| compound | symmetry | system | theory | remark | result |
|---|---|---|---|---|---|
| Ba2OSnSr | P4/mmm | - | SCAN+rVV10 | - | formation energy -1.7 eV/atom |
| AlAs2Ga2P | Cm | - | PBEsol | - | computed band gap 1.3 eV |
| GeMgO6Sc2 | P-3m1 | +1.6% biaxial strain in the (0001) plane | rigid-ion Morse (force field) | without LO-TO splitting | highest zone-center phonon frequency 916 cm-1 |
| O3S3ScSr2W | Cm | - | r2SCAN+D3(BJ)-ATM | - | formation energy -2.4 eV/atom |
| CoSiTl | P2_1/m | - | PBEsol | without LO-TO splitting | highest zone-center phonon frequency 408 cm-1 |
| Ba2HfO6Zr | Fm-3m | - | HSE06 | - | volume 15 Å³/atom |
| As2BaZr | P6_3/mmc | - | optB88-vdW | - | density of states within about 0.2 eV of the Fermi level 0.192 states/eV per atom |
| CoCu2NPd | P4/mmm | -4.5% biaxial strain in the (001) plane | PBEsol+DMFT | doubtful: differences from other cells or methods may come from unequal k-meshes, smearings or other settings | largest lasting moment of a d shell in the paramagnet 1.434 μB; largest instantaneous moment of a d shell 1.734 μB |
| CaMgPd2Zn | I-4m2 | - | r2SCAN+SOC | - | formation energy -0.6 eV/atom |
| Ba3SrPb2S8 | C2 | - | PBEsol | - | lowest optical phonon at the zone centre (negative if imaginary) 46.69 cm⁻¹; mean electronic relative permittivity 6.682; long-wavelength refractive index (mean over directions) 2.585 |
| MgN4NiTh2 | Pmm2 | +1.5% shear strain between [001] and [100] | PET-MAD-S 1.6 (machine-learned potential) | - | lowest optical phonon at the zone centre (negative if imaginary) 75.40 cm⁻¹ |
| Ga5Hf | Cmmm | on the lattice of HfAl5 | LDA | - | density of states within about 0.2 eV of the Fermi level 0.455 states/eV per atom |
| 1T-S2Ti | P-3m1 | - | HSE06+D3(BJ) | without LO-TO splitting | highest zone-center phonon frequency 415 cm-1 |
| MgCdSi2Sb4 | I-4 | - | mBEEF | - | hole mass (harmonic mean over directions) 0.167 m_e |
| ZnCd2C3N6 | C2/m | +2% biaxial strain in the (010) plane, other dimensions held | r2SCAN | - | energy relative to the unstrained cell 8.832 meV/atom; mean in-plane stress, positive in tension 5.479 GPa |
| CNSc4 | P2/m | - | PBEsol | - | formation energy -0.9 eV/atom |